DFT results

| compound | symmetry | system | theory | result |
|---|---|---|---|---|
| Fe2 Ge1 Nb2 Sc2 Si3 | Cm, no. 8 | - | r2SCAN | volume per atom 15.4 Å^3/atom |
| Al3 Co1 Ni2 Ru2 | R3m, no. 160 | neutral Ni antisite on the Co site (Ni_Co), calculated in a cell of 32 atoms | HSE03 | density of states within about 0.4 eV of the Fermi energy 0.273 states/eV per atom; DOS spin polarization near EF -13.75 %; total spin moment ms of the cell 12.27 μB; maximum local spin moment 2.351 μB |
| Se3 Te5 Zr4 | Pm, no. 6 | free-standing 2D crystal, 1 monolayer | rVV10 | E_form -0.90 eV atom⁻¹ |
| S5 Te1 Zr3 | P31m, no. 157 | free-standing 2D crystal, 1 monolayer | r2SCAN+D3(BJ) | ionization potential (IP) 6.24 eV |